ωB97M-V/SMD//B3LYP-D4 gives the aqueous cleavage of the Sn-O bond of Sn(OH)3-OSn(OH)2CH3 (a cluster model of a tin-oxo resist) by water (+3 explicit H2O, pure H2O, hydrolysis) (remark: this method missed its lab check; the metal has fewer neighbors than in many solids, so may react far more easily than its film; the metal may hold too few waters; ωB97M-V's barriers on metals are below measured ones; forms with a further bridge, which can be much lower, were left out) a gas-phase electronic part of the Gibbs energy barrier at 25 °C of 29.1 kJ/mol, a continuum solvation part of the Gibbs energy barrier at 25 °C of 10.4 kJ/mol, a zero-point part of the Gibbs energy barrier at 25 °C of -0.2 kJ/mol, a thermal enthalpy part of the Gibbs energy barrier at 25 °C of -2.0 kJ/mol and an entropic (-TΔS) part of the Gibbs energy barrier at 25 °C of 3.5 kJ/mol.